DFT results

PW91 gives diamond-cubic Ge (Fd-3m) (+0.75% biaxial strain in the (001) plane) an energy relative to the unstrained cell of 0.931 meV/atom and a mean in-plane stress, positive in tension of 0.820 GPa.
WC gives NbW2 (I4/mmm) a theoretical band gap of 0.0 eV.
r2SCAN predicts that LaRu2P2 (I4/mmm) (remark: doubtful: it includes the strain energy of another functional's geometry) has a formation energy of -1.1 eV/atom.
PET-OMAD-S (machine-learned potential) gives ScIn2AlN4 (Cmmm) a shear modulus (Hill average) of 108.2 GPa, a Young's modulus (Hill average) of 274.7 GPa, a Poisson's ratio (Hill average) of 0.270, a longitudinal speed of sound in a polycrystal of 7.209 km/s, a transverse speed of sound in a polycrystal of 4.047 km/s and an elastic Debye temperature of 598.5 K.